Relaxed structures from a DFT study of the reaction Si* + WF6(g) → [1 W in Si's place, with 2 F adsorbed]* + SiF4(g) at a top Si atom (originally bonded to 4 O) on amorphous SiO2 with 1.4 free OH per nm²

They can include metastable forms and reference structures, such as a clean host or a free molecule. Learned potentials proposed many of the starting structures, and made any amorphous part.

A slab (F2H8O58Si28W), relaxed in r2SCAN+rVV10 with the first 34 atoms held:
97
Lattice="12.0481 0 0 -0.1842 12.0409 0 0 0 30" pbc="T T F"
H 6.495 8.504 6
H 1.397 2.37 6.221
H 5.891 4.253 6.189
H 11.44 11.547 6.235
O 0.269 11.591 6.618
O 0.771 2.226 6.933
O 8.161 3.645 7.092
H 10.633 4.226 7.212
Si 6.606 3.958 7.436
Si 6.571 8.685 7.449
Si 0.771 0.764 7.654
O 7.192 10.182 7.744
H 2.94 4.14 7.884
Si 9.444 3.98 8.027
O 5.941 2.668 8.148
O 7.549 7.546 8.092
O 5.076 8.57 8.086
O 2.237 0.405 8.21
O 6.488 5.182 8.481
O 9.145 0.083 8.704
O 11.695 0.874 8.784
O 9.067 5.368 8.81
O 3.884 10.753 8.875
O 9.703 2.679 8.951
Si 7.654 6.183 8.968
Si 7.948 10.878 9.001
Si 3.326 0.06 9.346
Si 10.2 1.178 9.301
Si 4.285 9.267 9.312
O 8.806 9.659 9.647
O 2.968 8.441 9.835
O 6.863 11.426 10.101
O 5.329 9.28 10.562
O 2.308 11.819 10.685
Si 3.043 4.289 9.376
O 4.466 1.141 9.636
Si 5.365 2.459 9.622
O 3.07 5.881 9.567
O 4.424 3.701 10.024
O 1.826 3.637 10.236
O 6.704 2.325 10.519
O 7.321 6.381 10.547
Si 2.859 7.051 10.635
O 10.374 1.074 10.881
Si 9.132 9.449 11.261
O 1.428 6.888 11.361
O 9.094 3.19 11.604
O 11.767 3.203 11.71
O 4.107 7.108 11.678
O 8.968 7.912 11.739
O 10.578 10.016 11.681
Si 7.061 11.528 11.697
Si 7.683 2.448 11.764
Si 1.329 3.354 11.766
Si 10.458 2.316 11.938
Si 5.022 8.429 11.939
Si 7.656 6.991 12.008
O 7.99 10.284 12.076
Si 1.983 0.295 12.152
O 8.133 0.852 12.179
O 1.986 1.936 12.247
O 6.43 7.925 12.535
O 0.297 11.813 12.467
O 5.749 11.786 12.596
O 1.656 4.669 12.709
Si 1.035 6.206 12.788
O 4.232 9.399 12.927
O 6.834 3.024 12.97
O 11.489 6.063 13.033
Si 11.255 10.718 12.999
O 7.855 5.878 13.182
O 2.837 11.707 13.232
O 10.345 1.594 13.35
O 0.079 9.582 13.766
Si 9.121 0.573 13.914
O 1.555 7.286 13.904
O 10.019 11.326 13.897
Si 3.588 10.464 13.954
O 10.19 4.111 14.187
Si 5.993 11.998 14.248
F 10.107 7.735 14.427
O 7.584 11.671 14.409
Si 7.053 2.642 14.541
H 9.783 3.34 14.622
W 10.475 5.894 14.646
Si 1.178 8.727 14.588
O 5.935 1.48 14.803
O 8.507 1.938 14.777
Si 7.412 5.611 14.776
O 2.513 9.623 14.811
H 6.189 7.462 14.888
O 4.829 11.046 14.857
O 6.956 4.098 15.212
O 6.181 6.553 15.2
O 8.805 5.883 15.562
O 11.603 5.833 15.89
F 0.606 8.448 16.019

A slab (F2H8O58Si28W), relaxed in r2SCAN+rVV10 with the first 34 atoms held:
97
Lattice="12.0481 0 0 -0.1842 12.0409 0 0 0 30" pbc="T T F"
H 6.495 8.504 6
H 1.397 2.37 6.221
H 5.891 4.253 6.189
H 11.44 11.547 6.235
O 0.269 11.591 6.618
O 0.771 2.226 6.933
O 8.161 3.645 7.092
H 10.633 4.226 7.212
Si 6.606 3.958 7.436
Si 6.571 8.685 7.449
Si 0.771 0.764 7.654
O 7.192 10.182 7.744
H 2.94 4.14 7.884
Si 9.444 3.98 8.027
O 5.941 2.668 8.148
O 7.549 7.546 8.092
O 5.076 8.57 8.086
O 2.237 0.405 8.21
O 6.488 5.182 8.481
O 9.145 0.083 8.704
O 11.695 0.874 8.784
O 9.067 5.368 8.81
O 3.884 10.753 8.875
O 9.703 2.679 8.951
Si 7.654 6.183 8.968
Si 7.948 10.878 9.001
Si 3.326 0.06 9.346
Si 10.2 1.178 9.301
Si 4.285 9.267 9.312
O 8.806 9.659 9.647
O 2.968 8.441 9.835
O 6.863 11.426 10.101
O 5.329 9.28 10.562
O 2.308 11.819 10.685
Si 3.043 4.291 9.376
O 4.465 1.142 9.637
Si 5.365 2.46 9.622
O 3.068 5.882 9.571
O 4.423 3.701 10.024
O 1.825 3.637 10.236
O 6.701 2.327 10.522
O 7.331 6.374 10.549
Si 2.86 7.053 10.639
O 10.375 1.074 10.881
Si 9.136 9.446 11.26
O 1.427 6.889 11.365
O 9.096 3.19 11.605
O 11.768 3.205 11.711
O 4.104 7.11 11.685
O 8.975 7.909 11.741
O 10.584 10.012 11.677
Si 7.064 11.525 11.697
Si 7.684 2.448 11.764
Si 1.33 3.354 11.765
Si 10.46 2.316 11.937
Si 5.022 8.433 11.944
Si 7.651 7.002 12.007
O 8.002 10.29 12.075
Si 1.984 0.294 12.153
O 8.135 0.853 12.181
O 1.986 1.937 12.248
O 6.438 7.946 12.506
O 0.298 11.812 12.465
O 5.754 11.782 12.598
O 1.658 4.668 12.711
Si 1.037 6.206 12.79
O 4.215 9.41 12.911
O 6.84 3.026 12.975
O 11.492 6.059 13.046
Si 11.258 10.715 12.995
O 7.832 5.886 13.187
O 2.833 11.711 13.239
O 10.348 1.594 13.35
O 0.083 9.58 13.765
Si 9.125 0.569 13.91
O 1.56 7.282 13.91
O 10.024 11.324 13.894
Si 3.59 10.464 13.953
O 10.182 4.11 14.195
Si 5.998 11.99 14.249
F 10.121 7.732 14.448
O 7.59 11.671 14.411
Si 7.06 2.634 14.542
H 9.771 3.331 14.612
Si 1.182 8.727 14.587
W 10.476 5.889 14.655
O 5.942 1.475 14.807
O 8.516 1.935 14.781
Si 7.409 5.611 14.771
O 2.515 9.622 14.816
O 4.827 11.049 14.858
O 6.202 6.615 15.127
O 6.96 4.09 15.222
O 8.798 5.883 15.565
O 11.6 5.818 15.903
H 5.663 6.426 15.897
F 0.611 8.444 16.02

A slab (F2H8O58Si28W), relaxed in r2SCAN+rVV10 with the first 34 atoms held:
97
Lattice="12.0481 0 0 -0.1842 12.0409 0 0 0 30" pbc="T T F"
H 6.495 8.504 6
H 1.397 2.37 6.221
H 5.891 4.253 6.189
H 11.44 11.547 6.235
O 0.269 11.591 6.618
O 0.771 2.226 6.933
O 8.161 3.645 7.092
H 10.633 4.226 7.212
Si 6.606 3.958 7.436
Si 6.571 8.685 7.449
Si 0.771 0.764 7.654
O 7.192 10.182 7.744
H 2.94 4.14 7.884
Si 9.444 3.98 8.027
O 5.941 2.668 8.148
O 7.549 7.546 8.092
O 5.076 8.57 8.086
O 2.237 0.405 8.21
O 6.488 5.182 8.481
O 9.145 0.083 8.704
O 11.695 0.874 8.784
O 9.067 5.368 8.81
O 3.884 10.753 8.875
O 9.703 2.679 8.951
Si 7.654 6.183 8.968
Si 7.948 10.878 9.001
Si 3.326 0.06 9.346
Si 10.2 1.178 9.301
Si 4.285 9.267 9.312
O 8.806 9.659 9.647
O 2.968 8.441 9.835
O 6.863 11.426 10.101
O 5.329 9.28 10.562
O 2.308 11.819 10.685
Si 3.039 4.292 9.378
O 4.465 1.149 9.642
Si 5.368 2.468 9.627
O 3.007 5.876 9.632
O 4.433 3.718 10.017
O 1.834 3.567 10.191
O 6.71 2.348 10.535
O 7.325 6.412 10.53
Si 2.803 7.072 10.677
O 10.396 1.074 10.879
Si 9.128 9.462 11.263
O 1.364 6.912 11.422
O 9.123 3.214 11.616
O 11.789 3.245 11.678
Si 1.365 3.357 11.742
O 4.053 7.15 11.722
O 10.579 10.03 11.677
Si 7.072 11.561 11.7
Si 7.7 2.476 11.775
O 8.971 7.935 11.774
Si 10.493 2.334 11.896
Si 7.652 7.001 11.997
Si 5.019 8.444 11.953
O 7.996 10.31 12.077
Si 2.005 0.299 12.154
O 8.179 0.879 12.17
O 1.979 1.932 12.244
O 6.428 7.927 12.522
O 0.333 11.785 12.488
O 1.803 4.68 12.615
O 5.774 11.869 12.604
Si 1.088 6.163 12.863
O 4.276 9.454 12.938
O 6.875 3.047 12.997
Si 11.271 10.71 12.996
O 7.828 5.833 13.092
O 2.878 11.752 13.228
O 10.415 1.664 13.344
O 11.655 5.771 13.414
O 0.03 9.532 13.782
Si 9.15 0.606 13.907
O 1.618 7.308 13.915
O 10.052 11.372 13.881
Si 3.62 10.511 13.96
Si 6.209 0.028 14.264
H 11.655 2.564 14.374
O 7.609 11.69 14.396
Si 7.164 2.691 14.568
O 0.116 3.376 14.568
Si 1.201 8.737 14.589
Si 7.876 5.591 14.715
O 8.577 1.932 14.763
O 2.507 9.681 14.786
O 6.015 1.551 14.853
O 4.848 11.122 14.864
O 9.472 5.667 15.023
W 11.178 4.883 15.085
O 7.227 4.17 15.212
O 7.051 6.707 15.53
H 7.337 7.622 15.504
F 0.639 8.473 16.027
O 0.123 5.731 16.144
F 10.343 3.68 16.269

A slab (F2H8O58Si28W), relaxed in r2SCAN+rVV10 with the first 34 atoms held:
97
Lattice="12.0481 0 0 -0.1842 12.0409 0 0 0 30" pbc="T T F"
H 6.495 8.504 6
H 1.397 2.37 6.221
H 5.891 4.253 6.189
H 11.44 11.547 6.235
O 0.269 11.591 6.618
O 0.771 2.226 6.933
O 8.161 3.645 7.092
H 10.633 4.226 7.212
Si 6.606 3.958 7.436
Si 6.571 8.685 7.449
Si 0.771 0.764 7.654
O 7.192 10.182 7.744
H 2.94 4.14 7.884
Si 9.444 3.98 8.027
O 5.941 2.668 8.148
O 7.549 7.546 8.092
O 5.076 8.57 8.086
O 2.237 0.405 8.21
O 6.488 5.182 8.481
O 9.145 0.083 8.704
O 11.695 0.874 8.784
O 9.067 5.368 8.81
O 3.884 10.753 8.875
O 9.703 2.679 8.951
Si 7.654 6.183 8.968
Si 7.948 10.878 9.001
Si 3.326 0.06 9.346
Si 10.2 1.178 9.301
Si 4.285 9.267 9.312
O 8.806 9.659 9.647
O 2.968 8.441 9.835
O 6.863 11.426 10.101
O 5.329 9.28 10.562
O 2.308 11.819 10.685
Si 3.073 4.305 9.378
O 4.475 1.132 9.637
Si 5.374 2.449 9.622
O 3.172 5.893 9.585
O 4.438 3.686 10.034
O 1.844 3.67 10.234
O 6.721 2.314 10.509
O 7.333 6.351 10.548
Si 2.855 7.057 10.641
O 10.37 1.074 10.883
O 1.399 6.765 11.281
Si 9.125 9.465 11.266
O 9.101 3.221 11.607
O 11.764 3.219 11.659
Si 1.328 3.347 11.748
O 8.974 7.919 11.697
O 10.56 10.047 11.712
Si 7.061 11.554 11.702
Si 7.686 2.478 11.76
O 4.041 7.182 11.754
Si 10.463 2.333 11.915
Si 7.685 6.979 11.994
Si 5.045 8.45 11.957
O 7.978 10.3 12.085
Si 1.996 0.287 12.155
O 8.146 0.884 12.187
O 1.967 1.928 12.225
F 1.789 9.293 12.233
O 6.448 7.891 12.509
O 0.324 11.79 12.529
O 5.764 11.853 12.614
O 1.635 4.631 12.733
Si 0.989 6.15 12.733
O 6.825 3.08 12.945
O 11.447 6.03 13.006
O 4.435 9.473 13.011
Si 11.214 10.752 13.042
O 7.903 5.877 13.18
O 2.911 11.772 13.216
O 10.352 1.669 13.353
Si 1.387 8.909 13.739
O 1.494 7.29 13.812
Si 9.109 0.654 13.911
O -0.064 9.598 13.922
Si 3.658 10.53 13.949
O 9.989 11.403 13.906
F 9.928 7.74 14.239
Si 6.181 0.04 14.269
O 7.583 11.758 14.441
Si 7.039 2.725 14.524
O 10.425 4.14 14.581
O 8.505 2.038 14.746
H 9.836 3.368 14.673
W 10.48 5.988 14.666
O 2.5 9.637 14.676
O 5.93 1.566 14.805
Si 7.422 5.679 14.775
H 6.216 7.543 14.837
O 4.832 11.148 14.909
O 6.936 4.174 15.201
O 6.194 6.639 15.159
O 8.801 5.948 15.578
O 11.627 6.268 15.865
